| Formula | Space group | Case | Method | Remark | Mean strain normal to the load axis [%] |
|---|---|---|---|---|---|
| PbCdSeTe | R3m | uniaxially strained by +0.8% along [0001] | DFT (r2SCAN) | - | -0.280 |
| h-BN | P63/mmc | -2% uniaxial strain along [1-100] | rev-vdW-DF2 | - | 0.180 |
| Co2Pd | P-3m1 | -0.75% uniaxial strain along [0001] | DFT-PBE | - | 0.186 |
| TiNbN₂ | P6̄m2 | uniaxially strained by +2% along [0001] | DFT-PBEsol | - | -0.376 |
| LaYAl2O6 | R32 | +1% uniaxial strain along [0001] | DFT (r2SCAN) | - | -0.176 |
| TlGaSSe | P-6m2 | -1% uniaxial strain along [1-100] | PBE+D3(BJ) | - | 0.271 |
| Mg₂AsI | R3m | uniaxially strained by -3% along [112̄0] | DFT-PBEsol | - | 1.027 |
| In₃Ga₂Al₃N₈ | P3m1 | uniaxially strained by +2.4% along [112̄0] | DFT-PBE | - | -0.620 |
| anatase TiO2 | I41/amd | -2.4% uniaxial strain along [001] | DFT-PBEsol | - | 0.686 |
| Bi₂FeAlO₆ | R3 | uniaxially strained by -0.5% along [0001] | DFT-PBEsol | not the ground state | 0.077 |
| hexagonal vanadium diboride | - | uniaxially strained by +1.6% along [11̄00] | DFT-PBE | - | -0.284 |
| Ta₂TiC₃ | P3̄m1 | uniaxially strained by -2.4% along [0001] | DFT-PBE | - | 0.591 |
| Sr₂HfTiO₆ | P4/m | uniaxially strained by -1.5% along [001] | DFT-PBEsol | - | 0.438 |
| TaWCo₆ | P4/mmm | uniaxially strained by -2.4% along [110] | DFT-PBE | - | 0.607 |
| ScTaSe₂Te₂ | P3m1 | uniaxially strained by +2% along [112̄0] | PBE+D3(BJ) | - | -0.695 |
| In2GaAlO6 | R3 | +1% uniaxial strain along [0001] | DFT-PBE | - | -0.184 |